First-principles data

With PBE, we obtain for Y3AlAs4 (No. 156) (at 8 GPa) (remark: doubtful: the cell's symmetry or starting geometry may have kept it from a lower structure) a lattice parameter a of 4.647 Å, a lattice constant c of 11.02 Å, a calculated density of 4.782 g/cm³, an average nearest-neighbour interatomic distance of 2.672 Å and a mean distance d_avg of the 5 nearest atoms from the Al site of 2.671 Å.
With SevenNet-0 (machine-learned potential), we obtain for KNaWCl6 (No. 216) an E_form of -1.4 eV atom⁻¹.